First-principles data

r²SCAN predicts that the (101) surface plane of tetragonal MoNb₂Rh (No. 123) (Mo-terminated, with Nb beneath) has a work function of 3.7 eV.